DFT results

## lithium niobite (LiNbO2)
HSE06 with spin-orbit coupling results
difference between the direct and fundamental band gaps (HSE06+SOC): 0.00 eV
HSE06 band gap reduction due to spin-orbit coupling: 0.06 eV

## orthorhombic SrHfZrOs3PtAl2 [Pmmn]
PBEsol results
volume per atom: 18 Å³/atom

## KNaHgTe [F-43m]
r2SCAN+rVV10 results
G-modulus: 10 GPa
elastic modulus: 26 GPa

## trigonal RbTh2Sb3 [P-3m1]
r2SCAN+rVV10 results
volume per atom: 37 Å³/atom

## monoclinic CoIrGe2 [P21/m]
r2SCAN results
G-modulus: 81 GPa
elastic modulus: 208 GPa

## trigonal NaNb9C6S6 (0001) surface [P-31m]
r2SCAN results
specific surface energy: 0.3 J/m2

## trigonal Pm8Al3N6 [P-3m1]
r2SCAN results
B0: 112 GPa

## Mg2PBr [R-3m]
HSE06 results
theoretical smallest direct gap: 2.24 eV
theoretical Eg^SOC: 1.83 eV